Simulation summary

[harmonic transition-state theory on optB88-vdW//rev-vdW-DF2] reaction HCl* + O* → OH* + Cl* on Si-terminated C54-TiSi2(111) (remark: the same calculation in rev-vdW-DF2 missed its lab check on barriers): log10 of the reverse rate coefficient in s⁻¹ per surface site at 300 °C, for unit coverages of the reacting species = 10.2
[r2SCAN+rVV10] TiO2 (anatase, 8 f.u.) with Ti partially replaced by 4 Sc and 4 Ta, lowest-energy configuration found, relaxed to zero stress, space group P2/c (remark: not checked against measurements): mean scandium–ligand distance = 2.088 angstrom, minimum bond length around Sc = 2.066 angstrom, CN_eff(Sc) = 6, maximum displacement of scandium atoms from their ideal sites = 0.00 angstrom, mean tantalum–ligand distance = 1.980 angstrom, minimum bond length around Ta = 1.916 angstrom
[r2SCAN] Mo (Im-3m), in compression along [100], other stresses relaxed: volumetric strain (expansion positive) under 0.8% compressive strain = -0.4 %, volumetric strain (expansion positive) under 2% compressive strain = -1.0 %, volumetric strain (expansion positive) under 4% compressive strain = -2.0 %, volumetric strain (expansion positive) under 6% compressive strain = -2.9 %, volumetric strain (expansion positive) under 8% compressive strain = -3.6 %, volumetric strain (expansion positive) under 10% compressive strain = -3.8 %
[LAK on r2SCAN geometries] a-InGaZnO (In:Ga:Zn = 1:3:6), Zn atom (bonded to 4 O; 3.15 Å from the defect) at an O vacancy (charge +2; the missing O was bonded to 1 In and 2 Zn; nearest metals In at 2.3 Å, Zn at 2.6 Å, Zn at 2.9 Å, Zn at 2.9 Å and Zn at 3.1 Å) (remark: such values missed their lab check; a learned potential made the glass): ⁶⁷Zn C_Q = 19.6 MHz
[DD-PBE0] interstitial fluorine in amorphous indium gallium zinc oxide (In:Ga:Zn = 2:1:3), fluoride site at q = -1, bond lengths F–Ga 1.86 Å and F–In 2.23 Å, EF at the CBM, referenced to ½F2 (remark: a learned potential made the glass; not checked against measurements; one site in one model): energy required to form the defect in charge state -1 = -3.48 eV
[HISS] an O vacancy with added NH near the interface of amorphous SiO2 on amorphous InGaZnO4 (model 2), 1.3 Å into the amorphous InGaZnO4 from interface 2 (remark: one site in one model; includes a wider rearrangement of the stack; its depth differs with its charge; the same calculation in HSE06 missed its lab check): thermodynamic transition level ε(+2/0) relative to the valence band maximum of amorphous InGaZnO4 = 1.98 eV
[PBEsol] zinc-blende AlAs (F-43m), Be on Al's site, charge -1: beryllium–arsenic distance for the 4 closest arsenic neighbors = 2.29 angstrom, Be–As stretching force constant for the 4 nearest As neighbors = 3.7 eV/Å²
[ωB97X-D3(BJ)] gaseous SnCl2(OH), name: dichloro(hydroxo)tin: Hirshfeld atomic charge of Sn = 0.56 e, minimum Hirshfeld atomic charge q(Cl) = -0.20 e, Hirshfeld charge of the most positive chlorine atom = -0.17 e, Hirshfeld (stockholder) charge of coordinated OH = -0.19 e, net Hirshfeld spin population at the Sn site = 0.58, min. Hirshfeld spin on one Cl atom = 0.14
[r2SCAN] wurtzite Al0.67Sc0.33N doped with 16.7% Ga on the cation sites, (0001)-oriented film at +3% biaxial strain, single Al24Sc16Ga8N48 special quasirandom structure, lowest unconstrained polarization-switching path found for 48 formula units (remark: not checked against measurements): polarisation switching barrier = 51.0 meV per formula unit
[r2SCAN] SiGe (space group F-43m) doped with B to 1.5×10²¹ cm⁻³ (6.25% substitution of Ge), ordered alloy, neutral dopants in a periodic supercell, undoped r2SCAN lattice parameters, without SOC (remark: not checked against measurements): Fermi level depth below the valence band maximum (undoped host, rigid-band approximation, same hole concentration) = 0.451 eV, D(EF) for rigid bands of the pure host at matched hole density = 5.5e+21 per eV per cm³
[optB88-vdW//rev-vdW-DF2] the reaction CH2C(CH2)CH2O* + O* → CH2C(CH2)CHO* + OH* on Ru(10-11) (remark: not checked against measurements): reaction energy for separately adsorbed reactants and products = 0.06 eV
[ωB97M-V//PBE0-D3(BJ)] gas-phase reaction SnH3I → SnH3 + I: bond dissociation enthalpy (BDE) at 298 K = 259.9 kJ mol⁻¹, reaction free energy at 298 K and 1 bar = 223 kJ mol⁻¹, reaction free energy at 500 K and 1 bar = 197 kJ mol⁻¹, reaction free energy at 700 K and 1 bar = 172 kJ mol⁻¹